[r2SCAN] Rb4SiCN4 (space group C2/m, #12): avg. 1NN shell distance (Rb site) = 3.074 Å